Computed values

[r2SCAN] Si, substitutional C (C_Si), in its lowest form at each charge: relaxation volume in charge state 0 = -25.1 Å³, strain derivative of the formation energy in charge state 0 under tensile biaxial strain in the (001) plane = 192 meV/%, dE_f/dε (uniaxial stress ∥ [110], tensile ε > 0, q = 0) = 90 meV/%